interstitial H at the (-111) twin boundary in monoclinic HfO2, most stable interstitial site, charge +1, one solute atom per 1.32 nm²
functional: r²SCAN
remark: not checked against measurements; no finite-size charge correction; the two grains differ in potential
E$_{seg}$ relative to a bulk HfO$_2$ interstitial site (negative = bound): -0.87 eV

Si dangling bond (backed by two O and one Si) with added S near the interface of SiO2 on Si(001) (model 2), z = 0.9 Å into amorphous SiO$_2$, with z = 0 at interface 1
functional: HSE06
remark: one site in one model; the passivant also bonds to other atoms
integrated spin density in charge state +1: 0.00 μ_B
shortest bond length of the S atom, to O, charge state +1: 1.754 Å
partial charge of the sulfur atom from intrinsic atomic orbitals, charge state +1: 0.10 e

α-cristobalite SiO$_2$(101) at a hydroxyl coverage of 4.9 nm⁻² (one OH per silanol Si), reaction Sn-O-H* + ZnEt2 → Sn-O-ZnEt* + C2H6 (next cycle's ligand exchange; following O-H* + SnCl4 → O-SnCl3* + HCl and then O-SnCl3* + H2O → O-SnCl2(OH)* + HCl and then O-SnCl2(OH)* + H2O → O-SnCl(OH)2* + HCl and then O-SnCl(OH)2* + H2O → O-Sn(OH)3* + HCl; the grafted Sn is bonded to one O and one OH of the surface), computational cell spanning 1.63 nm^2
functional: r2SCAN+rVV10
remark: this method missed its lab check on barriers; the starting surface has a lower form
activation energy from the adsorbed state: 0.68 eV
energy of the transition state with respect to the infinitely separated reactants: -0.17 eV
E$_a$,rev (from adsorbed products): 1.60 eV
overall ΔE‡ including the desorption step (greatest rise from any state to any that follows it): 0.68 eV

hydroxylated α-Al$_2$O$_3$ (0001) with a bridging OH density of 15.3 nm⁻², reaction O-SiHCl2* + H2O → O-SiHCl(OH)* + HCl (co-reactant's ligand exchange; following O-H* + SiHCl3 → O-SiHCl2* + HCl; the grafted Si is bonded to one O of the surface), computational cell spanning 1.37 nm^2
functional: rev-vdW-DF2//r2SCAN+rVV10
remark: not checked against measurements
binding energy of the reactant to the surface (negative if bound): -0.65 eV
final-state energy with the by-product desorbed, referenced to the isolated reactants: -0.10 eV
reaction energy ΔE at the best site sampled, with reactants and products at infinite separation: -0.25 eV
reaction energy from isolated reactants to adsorbed products (before desorption): -0.32 eV
energy required to desorb the gaseous product: 0.22 eV

(111)Si/Si$_3$N$_4$ structure, N vacancy (charge +1; 2.2 Å into the amorphous Si3N4 from the interface; nearest its centre are Si at 1.5 Å, Si at 1.7 Å and Si at 2.2 Å) in a stack
functional: PBEsol on HSE06 geometries
remark: atoms' shifts narrowly missed their lab check; one small model of the interface
change in initial-state Si 2p binding energy caused by the defect at one atom 1.5 Å from its centre: 0.41 eV
change in initial-state Si 2p binding energy caused by the defect at one atom 1.7 Å from its centre: 0.42 eV
change in initial-state Si 2p binding energy caused by the defect at one atom 2.2 Å from its centre: 1.15 eV
defect-induced N 1s XPS binding energy shift in the initial-state approximation, averaged over 2 atoms located 2.6 Å from the center of the defect: 0.51 eV
initial-state N 1s binding-energy shift caused by the defect (mean over 2 atoms 2.8 Å from the defect's centre, the 5th highest in value of 5 sorts there): 0.35 eV
initial-state N 1s binding-energy shift caused by the defect (one atom 2.8 Å from the defect's centre, the 4th highest in value of 5 sorts there): 0.44 eV

otherwise H-covered Si(001)-2×1, with its top layer of Ge, reaction GeH2C4H9* → GeH3* + CH2C(CH3)2(g) (β-hydride elimination; the group's β H atom goes to the Ge atom that bore the alkyl) at the two atoms of one dimer (Ge-GeH2C4H9 and Ge-H), 2.36 nm² cell
functional: r2SCAN+rVV10
remark: its k-points omit Γ, so the gap may be too wide
highest occupied orbital energy E$_{HOMO}$ of the unreacted slab (vacuum level at zero): -5.15 eV
E$_{LUMO}$ of the slab vs. vacuum (before the step): -3.14 eV
position of the slab's highest filled level on the vacuum scale following the reaction and release of any volatile product: -5.30 eV

elementary step HCOOH* → COOH* + H* on CO-covered Ir(211) with 9.1 preadsorbed CO per nm², periodic surface cell of 1.09 square nanometres
functional: harmonic transition-state theory on rev-vdW-DF2
remark: this method missed its lab check on clean surfaces' barriers
decadic logarithm of the forward rate coefficient in s⁻¹ at 200 °C: 6.0
decadic logarithm of the forward rate coefficient in s⁻¹ at 300 °C: 7.2
decadic logarithm of the forward rate coefficient in s⁻¹ at 400 °C: 8.0
log10 of the backward rate constant in site⁻¹ s⁻¹ at 300 °C and unit coverages: 2.8

GeTe [R3m], polar rhombohedral structure, in compression along [0001], other stresses relaxed
functional: r²SCAN
Ge-Te bond length (most elongated or least shortened bond) under a compressive strain of 0%: 2.817 Å
Ge-Te bond length (most elongated or least shortened bond) under a compressive strain of 0.8%: 2.820 Å
Ge-Te bond length (most elongated or least shortened bond) under a compressive strain of 2%: 2.823 Å
Ge-Te bond length (most elongated or least shortened bond) under a compressive strain of 4%: 2.830 Å
Ge-Te bond length (most elongated or least shortened bond) under a compressive strain of 6%: 2.839 Å

diffusion of the interstitial C along the Σ3 (112)[1-10] symmetric tilt grain boundary in L12 Al3Sc
functional: r²SCAN
remark: not checked against measurements
energy of the defect at the boundary minus that of the same defect in bulk Al$_3$Sc: -0.79 eV

amorphous indium gallium zinc oxide with an atomic ratio of In:Ga:Zn = 1:2:1, O atom (bonded to 1 In, 2 Ga and 1 Zn; 2.70 Å from the defect) at an O vacancy (charge 0; the missing O was bonded to 1 In, 1 Ga and 1 Zn; nearest metals Ga at 1.7 Å, Zn at 1.7 Å, In at 2.9 Å, Ga at 3.1 Å and Ga at 3.2 Å)
functional: HSE06 on r2SCAN geometries
remark: such values missed their lab check; a learned potential made the glass; includes a lasting rearrangement of the glass
C_Q(¹⁷O): 2.60 MHz

loss of one Cl atom from adsorbed MoOCl$_3$ to the Mo(110) surface, leaving MoOCl$_2$* and Cl*, at an oxygen precoverage of 10.7 atoms per nm², periodic surface cell of 1.12 square nanometres
functional: rev-vdW-DF2
remark: the layer has a lower arrangement that the search missed; the layer rearranges into a higher form than its reference, and a lower one may exist
breaking Mo-Cl bond distance at the TS: 3.62 Å
magnitude of the TS imaginary frequency with the slab atoms held fixed: 50 cm-1
transition-state net Bader charge of the adsorbate: -1.02 e
ΔE$_{ZPE}$‡ for the forward reaction: -0.01 eV

Al$_3$InP$_4$ [P$\bar{4}$3m], La substituting for In, ordered structure, atoms exchanged with the bulk elements
functional: HSE06
remark: a hybrid suits this metal reservoir poorly; not checked against measurements
defect formation energy at mid-gap: -0.32 eV
lowest-formation-energy charge state at midgap: 0.00 e
E$_{form}$ at the VBM (q = +1): -0.39 eV
E$_{form}$ at the VBM (q = 0): -0.32 eV